Simulation summary

[r²SCAN] In₅Ga₂AlN₈ (P3m1, trigonal), V_Ga× (site 2 of 2), supercell of 48 atoms: net spin magnetisation per cell = 3 μB, largest on-site spin moment = 0.620 μB
[TPSS] ordered Hf₀.₂₅Ti₀.₇₅Zn (P4/mmm, tetragonal), V_Hf×, supercell of 32 atoms (remark: doubtful: the moment doesn't fit the electron count, so bands are partly filled on this k-mesh): net spin magnetisation per cell = 0.623 μB, largest on-site spin moment = 0.075 μB
[LDA] Na₂ScCrO₄ (P2/m, monoclinic), V_O× (3-fold site), supercell of 32 atoms: net spin magnetisation per cell = 12 μB, largest on-site spin moment = 3.072 μB
[GGA-PBEsol] α-PbO₂ (Pbcn, orthorhombic), Fe_Pb, Fe doping level: 25% (remark: doubtful: the moment doesn't fit the electron count, so bands are partly filled on this k-mesh): net spin magnetisation per cell = 2.14 μB, largest on-site spin moment = 1.679 μB